Computed values

[r2SCAN+D3(BJ)] Hf3SSe5 (P3m1), neutral H interstitial, 36-atom cell, from the pure elements: defect formation energy = 1.01 eV
[PBE+D3(BJ)] W₄S₅Se₃ (P1, triclinic), neutral Se on the S site (site 5 of 5), pure-element reservoirs, 24-atom supercell: defect formation energy = 0.65 eV